Simulation summary

With r²SCAN, we obtain for V3O4 (P2/c, #13) a volumetric swelling on lithium uptake of 1.1 %, an average open-circuit voltage (OCV) for Li insertion of 2.03 V, a mean lithium binding energy at interstitial sites of 2.03 eV, a number of Li atoms inserted per formula unit of 0.5 and an E_hull of the Li-filled phase (that phase excluded from the hull) of 18 meV per atom.